First-principles data

When CaBe2Ge2-type LaIr$_2$Si$_2$ (crystal structure from r2SCAN) is calculated with r²SCAN + spin-orbit coupling + Boltzmann transport with a constant mean free path (remark: the same calculation in r2SCAN missed its lab check; so anisotropic that a polycrystal's value can lie far from the mean), the low-field Hall coefficient R$_0$ for H ∥ a at T = 295 K is 2.06 ×10⁻¹⁰ m³/C, the ordinary part of the weak-field Hall coefficient at 295 K for H//c (R$_H$ < 0 if electron-like) is 0.483 ×10⁻¹⁰ m³/C and the ordinary R$_H$ at 295 K (low-field limit, directional average, negative if electron-like) is 1.53 ×10⁻¹⁰ m³/C.